Calculated properties

With harmonic transition-state theory on RPBE//rev-vdW-DF2, we obtain for the reaction Mo(CH2CHCH2)Cp(CO)2* → MoCp(CO)2* + CH2CHCH2* on Mo(110) precovered with 11.4 O per nm² (in-plane cell area 1.75 nm²) (remark: the layer has a lower arrangement that the search missed; the layer rearranges into a higher form than its reference, and a lower one may exist; may be too fast, as any rise to the separated fragments isn't counted) a log10 of the reactive sticking probability at 300 °C, assuming no blocking by the layer of -29.4.

Calculations on the reaction SiH3N(CH3)2* → N(CH3)2* + SiH3* on Si-terminated TaSi2(10-12) precovered with 7.9 CH3 per nm² (1.53 nm² cell) with harmonic transition-state theory on r²SCAN+rVV10//rev-vdW-DF2 (remark: the same calculation in rev-vdW-DF2 missed its lab check on clean surfaces' barriers; the layer has a lower arrangement that the search missed; the saddle has no imaginary mode on a rigid slab; the surface itself rearranges; the layer rearranges into a higher form than its reference, and a lower one may exist; may be too fast, as any rise to the separated fragments isn't counted) yield a log10 of the reactive sticking probability at 300 °C, assuming no blocking by the layer of -15.7.